compound; system; functional; remark; minimum Hf–O bond length [angstrom]; distance from Hf to its farthest bonded O neighbor [angstrom]; length of the Hf–H bond [angstrom]
bare monoclinic HfO2(001); "surface Hf atom (bonded to 6 O and H; 1.0 Å below the adsorbate-free surface's top heavy atom) beside reacted SiH4 (split into SiH3 (on Hf and O) and H (on Hf)), coverage 0.95 per nm²"; r2SCAN+rVV10; "the surface is metastable, as it has a lower form; other products may be lower"; 2.01; 2.65; 2.14